| Formula | Symmetry | System | Theory | Remark | Calculated energy band gap [eV] | observed |
|---|---|---|---|---|---|---|
| ZnCd<sub>2</sub>Te<sub>3</sub> | No. 156 | +1% biaxial strain parallel to (0001), zero out-of-plane strain | SCAN | - | 0.91 | - |
| A15 SnNb<sub>3</sub> | No. 223 | uniaxially strained by +1.6% along [001] | hybrid DFT (HSE06) | - | 0.00 | unstrained SnNb3 (A15, Pm-3n): band gap = 0 eV (a metal, no gap) |
| AgScSrTe<sub>3</sub> | No. 63 | - | hybrid DFT (HSE06) | - | 1.13 | - |
| HgCd<sub>3</sub>S<sub>2</sub>Se<sub>2</sub> | No. 160 | +2% equibiaxial strain in (10-10) | r2SCANh | - | 1.01 | - |
| Ni<sub>2</sub>Rh<sub>3</sub>Ti<sub>3</sub>B | No. 189 | - | hybrid DFT (HSE06) | - | 0.00 | - |
| Bi<sub>3</sub>In<sub>4</sub>Sb | No. 215 | - | SCAN | - | 0.00 | - |
| Ca2Mg2AsS2Cl | Imm2 | - | DFT (LDA) | - | 1.57 | - |
| Mg<sub>3</sub>BN<sub>3</sub> | No. 123 | +0.8% equibiaxial strain in (001) | hybrid DFT (HSE06) | - | 1.27 | - |
| AlBN<sub>2</sub> | No. 115 | pressurized to 5 GPa | DFT-PBEsol | - | 2.95 | - |
| BiCdSrF | No. 129 | - | hybrid DFT (HSE06) | - | 0.91 | - |
| RaCaBr4 | C2/m | - | hybrid DFT (HSE06) | - | 4.97 | - |
| rock-salt TaO | - | - | MS2 | - | 0.00 | - |
| AlCa<sub>2</sub>N<sub>4</sub> | No. 139 | - | hybrid DFT (HSE06) | - | 0.00 | - |
| CuFr<sub>5</sub>O<sub>2</sub>Te | No. 123 | -1% equibiaxial strain in (110) | HISS | - | 1.94 | - |
| cubic TaKO<sub>3</sub> | - | -1.5% equibiaxial strain in (110) | WC | - | 1.99 | unstrained TaKO3 (perovskite, Pm-3m): band gap = 3.6 eV |
| BaNiO₃ | P6₃mc | [11-20] axis strained uniaxially by -1.5% | optB88-vdW | doubtful | 0.99 | - |